DFT results

formula; case; functional; remark; result
clean m-ZrO₂(1̄11); "N atom (in C2H6N; bonded to 2 C, and to Zr of the surface) of the adsorbed product of the step Hf(NMe2)4 → Hf(NMe2)3* + NMe2*, 0.75 nm⁻² coverage"; HSE06 ΔSCF on r²SCAN+rVV10 geometries; "its lab check passed, but had no case like this; the product may have lower forms"; N 1s binding energy (referenced to the vacuum level of the adsorbate-free surface, calibrated to one measured line) 401.94 eV
Ir(111) (clean surface); N atom (bonded to H and 2 C, and to Ir of the surface) of intact adsorbed HNMe2, 0.98 nm⁻² coverage; RPBE ΔSCF on r²SCAN+rVV10 geometries; its lab check passed, but had no case like this; BE(N 1s) relative to the Fermi edge with single-line experimental calibration 399.97 eV
Si₃N₄(0001) (β phase, NH₂: 6.0 nm⁻², NH: 6.0 nm⁻²); "surface N atom (bonded to 2 H and Si, and to Cl of the adsorbate; level with the adsorbate-free surface's top heavy atom) beside intact adsorbed ClF3, 0.67 nm⁻² coverage"; r²SCAN ΔSCF on r²SCAN+rVV10 geometries; "its lab check passed, but had no case like this; at best metastable, as a reacted form is lower"; "N 1s binding energy (referenced to the vacuum level of the adsorbate-free surface, calibrated to one measured line) 403.51 eV; N 1s binding energy shift relative to the substrate peak 3.09 eV; N 1s BE shift from the substrate line (initial-state part only) 2.90 eV; screening component of the substrate-referenced nitrogen 1s binding-energy shift 0.19 eV"
bare TiN(100); "surface N atom (bonded to 5 Ti, and to Hf of the adsorbate; 0.1 Å above the adsorbate-free surface's top heavy atom) beside intact adsorbed Hf(NMe2)4, coverage 0.86 per nm²"; RPBE ΔSCF on r²SCAN+rVV10 geometries; its lab check passed, but had no case like this; "BE(N 1s) relative to the Fermi edge with single-line experimental calibration 397.20 eV; N 1s binding energy shift relative to the substrate peak -0.02 eV"
clean (101̄0) surface of AlN; "surface N atom (bonded to 4 Al; 0.1 Å below the adsorbate-free surface's top heavy atom) beside reacted CF2 (split into CF (on Al and N) and F (on Al)), 1.08 nm⁻² coverage"; r²SCAN ΔSCF on r²SCAN+rVV10 geometries; "its lab check passed, but had no case like this; other products may be lower"; "N 1s binding energy (referenced to the vacuum level of the adsorbate-free surface, calibrated to one measured line) 401.05 eV; N 1s binding energy shift relative to the substrate peak -0.05 eV; N 1s BE shift from the substrate line (initial-state part only) -0.20 eV; screening component of the substrate-referenced nitrogen 1s binding-energy shift 0.15 eV"
clean C54-TiSi₂(001); N atom (bonded to H and 2 Si) of intact adsorbed SiMe3(NHSiMe3), 0.64 nm⁻² coverage; RPBE ΔSCF on r²SCAN+rVV10 geometries; "its lab check passed, but had no case like this; the thin slab distorts; the surface is metastable, as it has a lower form; a bond of the surface opens; the hole is probably overscreened in this small cell"; BE(N 1s) relative to the Fermi edge with single-line experimental calibration 398.76 eV
clean (110) surface of NiAl; N atom (bonded to N and O, and to Ni of the surface) of intact adsorbed N2O, 1.08 nm⁻² coverage; r²SCAN ΔSCF on r²SCAN+rVV10 geometries; "its lab check passed, but had no case like this; at best metastable, as a reacted form is lower"; BE(N 1s) relative to the Fermi edge with single-line experimental calibration 399.52 eV
Ru(0001) (clean surface); "N atom (in NH2; bonded to 2 H, and to 2 Ru of the surface) of the adsorbed product of the step NH3 → NH2* + H* (NH3 dissociates at a bond to H), 0.99 nm⁻² coverage"; RPBE ΔSCF on r²SCAN+rVV10 geometries; the product may have lower forms; BE(N 1s) relative to the Fermi edge with single-line experimental calibration 398.08 eV
Mo(110)-(2×1)-O (θ = 1/2, 3-fold hollow sites); N atom (bonded to H and 2 C) of intact adsorbed imidazole, 0.89 nm⁻² coverage; PBEsol ΔSCF on r²SCAN+rVV10 geometries; "its lab check passed, but had no case like this; at best metastable, as a reacted form is lower"; BE(N 1s) relative to the Fermi edge with single-line experimental calibration 401.23 eV
Co(0001) (clean surface); "N atom (in C6H18N3Si; bonded to 2 C and Si, and to Co of the surface; one of 2 alike) of reacted SiH(NMe2)3 (split into C6H18N3Si (on Co) and H (on Co)), 1.19 nm⁻² coverage"; r²SCAN ΔSCF on r²SCAN+rVV10 geometries; "its lab check passed, but had no case like this; other products may be lower"; BE(N 1s) relative to the Fermi edge with single-line experimental calibration 398.73 eV
hydroxylated monoclinic HfO2(-111), with 2.3 terminal OH and 2.3 bridging OH per nm²; N atom (bonded to N) of intact adsorbed N2O, coverage 0.76 per nm²; HSE06 ΔSCF on r²SCAN+rVV10 geometries; "its lab check passed, but had no case like this; less sure, as electrons probably drifted into a level that the hole pulls down"; N 1s binding energy (referenced to the vacuum level of the adsorbate-free surface, calibrated to one measured line) 407.65 eV
a-SiO₂ functionalized with OH at 4.1 groups/nm²; "N atom (in C8H25N4Sn; bonded to 2 C and Sn; one of 2 alike) of reacted Sn(NMe2)4 (turned into C8H25N4Sn (with H from the slab, on O)), 0.69 nm⁻² coverage"; PBEsol ΔSCF on r²SCAN+rVV10 geometries; "its lab check passed, but had no case like this; one small patch, and a learned potential made the glass; the surface is metastable, as it has a lower form; other products may be lower"; N 1s binding energy (referenced to the vacuum level of the adsorbate-free surface, calibrated to one measured line) 403.36 eV
gaseous tert-butylhydrazine (tBuNHNH2); N atom (bonded to H, N and C), isolated molecule; RPBE ΔSCF on r²SCAN+rVV10 geometries; -; "vacuum-referenced N 1s core-level binding energy calibrated against one experimental peak 405.07 eV; XPS chemical shift of N 1s vs. N bonded to 3 H in NH₃(g) -0.45 eV"
bare Ge(100) slab with p(2×2) dimer buckling; "N atom (in C2H6N; bonded to 2 C, and to Ge of the surface) of the adsorbed product of the step SiMe3(NMe2) → SiMe3* + NMe2*, 0.78 nm⁻² coverage"; PBEsol ΔSCF on r²SCAN+rVV10 geometries; "its lab check passed, but had no case like this; the product may have lower forms"; N 1s binding energy (referenced to the vacuum level of the adsorbate-free surface, calibrated to one measured line) 402.63 eV
monoclinic HfO2(010) between TiN(001) electrodes with 3.7 more O per nm²; "N atom (bonded to 5 Ti at 2.08 to 2.17 Å and 1 Al at 2.28 Å; bonded to the added Al; 2.1 Å into the electrode from the electrode's outer plane) at Al on Ti's site (in the electrode's outer plane) in a stack"; r²SCAN ΔSCF; "atoms' shifts narrowly missed their lab check; one small model of the interface"; "N 1s XPS peak position in binding energy (EF = 0, calibrated to one measured peak) 396.84 eV; N 1s core-level shift relative to the mean binding energy inside the defect-free electrode -0.32 eV"
(2×1)-reconstructed Si(100) surface with each dimer atom capped by one H; "N atom (in C10H24MoN3; bonded to 2 C and Mo) of the adsorbed product of the step Si-H* + Mo(NtBu)2(NMe2)2 → Si-Mo(NtBu)2(NMe2)* + HNMe2, 0.85 nm⁻² coverage"; r²SCAN ΔSCF on r²SCAN+rVV10 geometries; "its lab check passed, but had no case like this; the product may have lower forms"; N 1s binding energy (referenced to the vacuum level of the adsorbate-free surface, calibrated to one measured line) 403.20 eV